Calculated properties

formula, space group, method, result
RbLaI4, C2/c, r2SCAN+rVV10, mean Bader basin volume (Rb) 29.9 Å³; mean Bader basin volume (La) 23.1 Å³; mean Bader basin volume (I) 56.0 Å³
LaMn4Ge6, Cm, DFT-r2SCAN, mean Bader basin volume (La) 22.1 Å³; mean Bader basin volume (Mn) 12.9 Å³; mean Bader basin volume (Ge) 21.3 Å³
Y4AuSeS2, P2/m, DFT-r2SCAN, mean Bader basin volume (Y) 15.6 Å³; mean Bader basin volume (Au) 35.0 Å³; mean Bader basin volume (Se) 31.3 Å³; mean Bader basin volume (S) 28.0 Å³
C10H17NO6, P21, r2SCAN+rVV10, mean Bader basin volume (C) 6.8 Å³; mean Bader basin volume (H) 5.4 Å³; mean Bader basin volume (O) 15.4 Å³; mean Bader basin volume (N) 13.9 Å³